beryllium and germanium co-doped AlN, hexagonal BN-like polymorph with planarity enforced, 16.7% and 16.7% of cation sites respectively (fully relaxed, single Al32Be8Ge8N48 SQS) was studied in HSE06 on r²SCAN+rVV10 geometries (remark: not checked against measurements), where its highest filled level relative to the wurtzite phase's (aligned at the anions) equals 1.14 eV and its lowest empty level relative to the wurtzite phase's (aligned at the anions) equals -0.15 eV.
lithium and yttrium co-doped ZnO, hexagonal BN-like polymorph with planarity enforced, 8.33% and 8.33% of cation sites respectively (fully relaxed, single Zn40Li4Y4O48 SQS) was studied in HSE06 on r²SCAN+rVV10 geometries (remark: not checked against measurements), where its highest filled level relative to the wurtzite phase's (aligned at the anions) equals 0.11 eV and its lowest empty level relative to the wurtzite phase's (aligned at the anions) equals 0.01 eV.
rock salt AlN with Be on 8.33% of the cation sites and Sn on 8.33% of the cation sites (stress-free, one quasi-random Al40Be4Sn4N48 cell) was studied in HSE06 on r²SCAN+rVV10 geometries (remark: not checked against measurements), where its highest filled level relative to the wurtzite phase's (aligned at the anions) equals 0.50 eV and its lowest empty level relative to the wurtzite phase's (aligned at the anions) equals 1.31 eV.
Within HSE06 on r²SCAN+rVV10 geometries, cubic zinc-blende GaN with 2.08% of the cations substituted by Li and 4.17% by Hf (fully relaxed, single Ga45Hf2LiN48 SQS) (remark: not checked against measurements) is found to have a highest filled level relative to the wurtzite phase's (aligned at the anions) of -0.04 eV and a lowest empty level relative to the wurtzite phase's (aligned at the anions) of -0.20 eV.